[HSE06 ΔSCF on r2SCAN+rVV10 geometries] silylated SiO2 (α-cristobalite, (101) face) with 2.4 –OSi(CH₃)₃ and 2.4 residual OH per nm², Cl atom (bonded to Si of the surface) of reacted BCl3 (split into CH3BCl2 (with CH3 from the slab, with no bond to the surface) and Cl (on Si)), surface coverage 0.61 nm⁻² (remark: not checked against measurements; one of several forms of this termination; other products may be lower): Cl 2p3/2 core-level shift with respect to B-bound Cl in gaseous BCl3 = -2.48 eV
[harmonic transition-state theory on rev-vdW-DF2] reaction Rh(acac)(CO)2* + O* → Rh(acac)(CO)* + CO2* on Rh(111), acac: acetylacetonate (remark: this method missed its lab check on barriers; the saddle is only one stage's, and another may be higher; DFT didn't follow the whole path): log10(k_f/s⁻¹) at 200 °C, per site at unit coverages = 0.0, log10(k_f/s⁻¹) at 300 °C, per site at unit coverages = 2.3, log10(k_f/s⁻¹) at 400 °C, per site at unit coverages = 3.9, log10 of the reverse rate coefficient in s⁻¹ per surface site at 300 °C, for unit coverages of the reacting species = 7.4
[detailed balance with unit sticking on optB88-vdW//rev-vdW-DF2] Al(N(CH3)2)Cl2 adsorbed on Al-terminated θ-CuAl2(001) (remark: the same calculation in rev-vdW-DF2 missed its lab check on binding energies): log₁₀ of the desorption rate coefficient in s⁻¹ at 200 °C = -6.2, log₁₀ of the desorption rate coefficient in s⁻¹ at 300 °C = -2.0, log₁₀ of the desorption rate coefficient in s⁻¹ at 400 °C = 0.9
[LAK on r2SCAN geometries] amorphous InGaZnO4 (cooled at 270 K/ps), O atom (of a hydroxyl; neighbours Ga at 1.93 Å (which has 4 O), Zn at 2.00 Å (4 O), Ga at 2.29 Å (5 O); H at 0.968 Å; 0.97 Å from the defect) at interstitial H (charge +1; as a hydroxyl; nearest metals Ga at 2.5 Å, Zn at 2.5 Å, Ga at 2.7 Å, Ga at 3.4 Å and In at 3.4 Å) (remark: such values missed their lab check; a learned potential made the glass): C_Q (e²qQ/h) of ¹⁷O = -6.85 MHz, η_Q = 0.40
[DD-r2SCAN] baddeleyite-type HfO2, substitutional Br on the O site, O site in a shell of 3 Hf, mean radius 2.08 Å, charge states 0 and -1 with net moments of 1 μB and 0 μB respectively (remark: such barriers missed their lab check, and real ones can be far lower): classical barrier for electron capture at charge state 0 (configuration-coordinate diagram) = 0.00 eV, activation barrier for capture of an electron at charge 0, Marcus model = 0.01 eV
[r2SCAN+rVV10] isolated slab with 8 metal-atom layers built from bulk non-polar Pbcn ZrO2 in the (111) orientation, clean slab, indexed to a 5.0 × 5.6 × 5.2 Å bulk cell (remark: not checked against measurements; the Pbcn crystal isn't quite a minimum; it may have no barrier to the lower form; only metastable): layer-resolved ECoN averaged over both slab faces, cation layer 1 from the surface = 4.9, layer-resolved ECoN averaged over both slab faces, cation layer 2 from the surface = 5.8, layer-resolved ECoN averaged over both slab faces, cation layer 3 from the surface = 5.8, layer-resolved ECoN averaged over both slab faces, cation layer 4 from the surface = 5.8
[r2SCAN-D4/SMD//B3LYP-D4 with no outer waters] the aqueous conversion of [YCl(OH)(H2O)6]⁺ (dodecahedral, singlet) to [YCl(OH)(H2O)4]⁺ (octahedral, singlet), balanced by liquid water (remark: not checked against measurements): Gibbs energy change under standard-state conditions at 25 °C = 9.1 kJ mol⁻¹
[a mean-field microkinetic model on RPBE//rev-vdW-DF2 (worse than guessing on published processes)] thermal ALD of Mo on Mo(321) from MoOCl4, then Si2H6, doses: 10 Pa for 2 s then 100 Pa for 10 s, with 5 s purges (remark: this model missed its lab check; every site acts as a step edge in the model; saturation is unsure, as dense layers rebuild the surface; no growth of Mo, with solid SiO2 favoured; that may be false, as this functional puts deposition too far uphill; the outcome rests on a by-product's vapour pressure, which is very unsure; the cycles swing, perhaps falsely, and their mean is taken): net Mo gain per ALD cycle at a substrate temperature of 300 °C = -0.035 atoms/nm²
[ωB97X-D3(BJ)] gaseous BeO⁺, doublet, cation of: beryllium monoxide: internuclear separation R(Be–O) = 1.427 Å
[rev-vdW-DF2] MeSH adsorbed on Ru(0001), with a quarter layer of O in hcp hollows (2×2), adsorbed without dissociation, 0.99/nm²: shortest adsorbate–surface S–Ru distance = 2.40 Å
[HSE06 hybrid DFT] zinc-blende GaP [F-43m], Ru on Ga's site, net spin 2 μB at charge -1 and 3 μB at charge -2 (remark: the spin is unsure): (-1/-2) defect level above the top of the valence band = 1.85 eV, (-1/-2) defect level below the bottom of the conduction band = 0.41 eV
[r2SCAN with spin–orbit coupling] Heusler GaZrNi2, r2SCAN-optimized geometry (remark: the lattice has imaginary phonons at 295 K in one or more functionals): specific Sharvin conductance, (001) plane = 0.682 ×10¹⁵ S/m², specific Sharvin conductance, (110) plane = 0.733 ×10¹⁵ S/m², specific Sharvin conductance, (111) plane = 0.784 ×10¹⁵ S/m²
[r2SCAN meta-GGA] amorphous InZnO_x (In/Zn = 1/5), In atom (bonded to 5 O at 2.10 to 2.23 Å), quenched, defect-free, sample ID 2 (remark: such values missed their lab check, which had only other elements; a learned potential made the glass): C_Q(¹¹⁵In) = 169 MHz, η_Q = 0.54
[rev-vdW-DF2//r2SCAN+rVV10] CF4 adsorbed on amorphous Si3N4 with 4.3 NH2 and 4.3 NH per nm², coverage 0.86 per nm², intact (remark: not checked against measurements; one small patch, and a learned potential made the glass; the surface is metastable, as it has a lower form): E_ads (negative for stable adsorption) = -0.19 eV
[r2SCAN+rVV10] t-HfO2:Sr (P42/nmc) with 6.25% Sr on the cation sublattice and 3.12% charge-compensating V_O on the O sublattice, fully relaxed Hf30Sr2O62 supercell, one special quasi-random structure (remark: not checked against measurements; the tetragonal cell is distorted, and is tetragonal only on average): tr(ε_∞)/3 = 4.63
[HSE06 hybrid DFT] polar orthorhombic (Pca21) Hf0.5Zr0.5O2 with Ce on 18.8% of the cation sites, stress-free, one quasi-random Hf13Zr13Ce6O64 cell (remark: not checked against measurements): a = 5.309 Å, b = 5.126 Å, c-axis lattice parameter = 5.150 Å
[HSE06 hybrid DFT] near-interface Ge dangling bond with three Ge back-bonds at Al2O3/Ge(001), 0.6 Å into the Ge from interface 2, the lower (001) face of Ge against Al2O3, total charge +1, reaction: Ge-H + H in a bond of the channel → bare Ge + H2 (remark: one path at one site in one model; an end point may not be fully relaxed; the path dips below its start; the reactants have a lower arrangement; not checked against measurements): E_rel of the initial state (ref. neutral DB alone, H2(g) and one hole at the Ge VB edge) = 0.50 eV
[HSE06+rVV10 on r2SCAN+rVV10 geometries] one Zr atom on free-standing monolayer 1T-HfS2 with two S vacancies, one in each face and as close as they can be (remark: the same calculation in r2SCAN+rVV10 missed its lab check; includes a lasting relaxation of the sheet): ΔE_TS for atom permeation, referenced to the gas-phase atom = -3.82 eV, energy at the through-sheet saddle point with respect to an adatom on the defect-free sheet = 1.18 eV
[binary-encounter-Bethe (BEB) theory on Hartree-Fock orbitals with an ωB97M-V threshold] gaseous WF6(NHMe2), name: (dimethylamine)hexafluorotungsten (remark: not checked against measurements; Hartree-Fock's electronic state may differ from DFT's): σ_max (total electron-impact ionization) = 15.6 Å², energy of the electron-impact ionisation cross-section maximum = 110 eV
[r2SCAN+rVV10] RP-type layered perovskite Ba4Sn3O10, fully relaxed, space group I4/mmm (remark: not checked against measurements): fraction of O character at the top of the valence band = 0.99, fraction of Sn character at the bottom of the conduction band = 0.60, fraction of O character at the bottom of the conduction band = 0.38
[r2SCAN+rVV10] clean tungsten (110) surface, reaction Mo(CO)6 → Mo(CO)5* + CO* at a full inhibitor layer of butylamine (bound by BuNH2 → C4H10N* + ½ H2; 6.1 per nm²), less one molecule per cell,, cell footprint 1.48 nm² (remark: not checked against measurements; the inhibitors move aside, over an unknown barrier): final-state energy with products adsorbed, relative to reactants at infinite separation = -1.46 eV
[RPBE//rev-vdW-DF2] AlH(CH3)2* → AlH(CH3)* + CH3* on Al-terminated Al3Ti(110) (remark: no saddle was found on the path): energy barrier of the proposed pathway from the adsorbed reactant = 0.00 eV, peak energy of the proposed reaction pathway with respect to the gaseous reactant = -0.81 eV
[scalar-relativistic LDA] an isolated pair of neutral Sc and Te atoms, lowest electronic state found, classical scattering by the repulsive part of the potential, by centre-of-mass energy (remark: not checked against measurements): momentum transfer cross-section σ_mt at a collision energy of 100 eV = 4.75 Å², momentum transfer cross-section σ_mt at a collision energy of 300 eV = 2.87 Å², momentum transfer cross-section σ_mt at a collision energy of 1000 eV = 1.45 Å², momentum transfer cross-section σ_mt at a collision energy of 3000 eV = 0.733 Å²
[DD-PBE0] interstitial O2 molecule in a-GaZnO with Ga:Zn = 1:5, averaged over void-adjacent sites (remark: a learned potential made the glass; not checked against measurements, and a related check on crystals missed): effective correlation energy U = 0.26 eV